crystal; symmetry; system; theory; remark; pair binding energy (negative = bound) [eV]
Al7SnSe6S2; Cm; middle pair; rev-vdW-DF2; doubtful: it includes the strain energy of another functional's geometry; -0.173